Sr3NiAg in C2/m / r²SCAN / Bader volume averaged over Sr sites 31.8 Å^3 / Bader volume averaged over Ni sites 32.7 Å^3 / Bader volume averaged over Ag sites 50.3 Å^3
Pd5SnBi in P4/mmm / r²SCAN / Bader volume averaged over Pd sites 18.0 Å^3 / Bader volume averaged over Sn sites 16.9 Å^3 / Bader volume averaged over Bi sites 19.1 Å^3
Cr3SnS8 in R-3m / r²SCAN / Bader volume averaged over Cr sites 9.2 Å^3 / Bader volume averaged over Sn sites 14.8 Å^3 / Bader volume averaged over S sites 24.6 Å^3
La6RuPt2 in P2_1/c / r²SCAN / Bader volume averaged over La sites 30.0 Å^3 / Bader volume averaged over Ru sites 29.1 Å^3 / Bader volume averaged over Pt sites 36.2 Å^3
Ca3Pd2Sn4 in C2/m / r²SCAN / Bader volume averaged over Ca sites 15.1 Å^3 / Bader volume averaged over Pd sites 25.9 Å^3 / Bader volume averaged over Sn sites 32.6 Å^3
Ag2In2SeS3 in C2 / r²SCAN+rVV10 / Bader volume averaged over Ag sites 22.7 Å^3 / Bader volume averaged over In sites 19.4 Å^3 / Bader volume averaged over Se sites 32.1 Å^3 / Bader volume averaged over S sites 27.9 Å^3
C8HCsN4O2 in P-1 / r²SCAN+rVV10 / Bader volume averaged over Cs sites 37.0 Å^3 / Bader volume averaged over C sites 8.3 Å^3 / Bader volume averaged over O sites 18.2 Å^3 / Bader volume averaged over N sites 19.8 Å^3 / Bader volume averaged over H sites 2.3 Å^3
CuMn5(PO4)6 in P1 / r²SCAN+U / Bader volume averaged over Cu sites 8.7 Å^3 / Bader volume averaged over Mn sites 8.5 Å^3 / Bader volume averaged over P sites 2.8 Å^3 / Bader volume averaged over O sites 14.6 Å^3
NiRhCuIn in F-43m / r²SCAN / Bader volume averaged over Ni sites 12.5 Å^3 / Bader volume averaged over Rh sites 16.8 Å^3 / Bader volume averaged over Cu sites 11.8 Å^3 / Bader volume averaged over In sites 14.3 Å^3
Tl2CdSnBr6 in R3 / r²SCAN+rVV10 / Bader volume averaged over Tl sites 34.9 Å^3 / Bader volume averaged over Cd sites 16.9 Å^3 / Bader volume averaged over Sn sites 22.6 Å^3 / Bader volume averaged over Br sites 37.7 Å^3
Ba4B11O20F in Cmc2_1 / r²SCAN / Bader volume averaged over Ba sites 25.9 Å^3 / Bader volume averaged over B sites 1.4 Å^3 / Bader volume averaged over O sites 15.0 Å^3 / Bader volume averaged over F sites 16.8 Å^3
MnNi6In in P4/mmm / r²SCAN / Bader volume averaged over Mn sites 10.2 Å^3 / Bader volume averaged over Ni sites 11.9 Å^3 / Bader volume averaged over In sites 14.0 Å^3
C13H9FN4O4 in P-1 / r²SCAN+rVV10 / Bader volume averaged over C sites 9.8 Å^3 / Bader volume averaged over H sites 5.7 Å^3 / Bader volume averaged over O sites 16.2 Å^3 / Bader volume averaged over N sites 10.0 Å^3 / Bader volume averaged over F sites 14.4 Å^3
CoNiPd4 in Cmmm / r²SCAN / Bader volume averaged over Co sites 10.6 Å^3 / Bader volume averaged over Ni sites 10.8 Å^3 / Bader volume averaged over Pd sites 15.3 Å^3
Pd6Ag5Te in Immm / r²SCAN / Bader volume averaged over Pd sites 16.6 Å^3 / Bader volume averaged over Ag sites 16.1 Å^3 / Bader volume averaged over Te sites 18.0 Å^3
LaYNpO6 in P-31c / r²SCAN+U / Bader volume averaged over La sites 19.9 Å^3 / Bader volume averaged over Y sites 12.8 Å^3 / Bader volume averaged over Np sites 14.1 Å^3 / Bader volume averaged over O sites 16.0 Å^3